* Rh(CO)₄(ads) on O-precovered Rh(111) with an O areal density of 4.0 × 10^14 cm⁻², simulation cell of 1.01 nm² in the surface plane: rev-vdW-DF2 (remark: a ligand is bound by another atom than usual; the layer rearranges into a higher form than its reference, and a lower one may exist; the search may have missed a lower arrangement of the layer) shortest bond from adsorbate Rh to surface Rh 2.68 Å, shortest bond from adsorbate C to surface Rh 1.99 Å, Rh-O bond length within the adsorbate 2.31 Å, longest C-O bond length within the adsorbate 1.22 Å, longest Rh-C bond length within the adsorbate 2.04 Å